compound  case  functional  remark  ¹⁷O Fermi contact term [MHz]  principal ¹⁷O hyperfine coupling constant of smallest magnitude [MHz]  oxygen-17 principal hyperfine parameter A of intermediate magnitude [MHz]  oxygen-17 principal hyperfine parameter A of largest magnitude [MHz]
amorphous InGaZnO4  O atom (neighbours Zn at 1.95 Å (which has 4 O), Zn at 2.04 Å (4 O), In at 2.13 Å (5 O), In at 2.38 Å (6 O); 2.61 Å from the defect) at interstitial H (charge 0; as H on metal; nearest metals Zn at 1.7 Å, In at 1.9 Å, Ga at 2.8 Å, Zn at 2.8 Å and In at 2.9 Å)  DFT-r2SCAN  a learned potential made the glass; the structure isn't a minimum in HSE06; this form is never the stable one in HSE06  -12.7  -0.8  -0.8  -36.6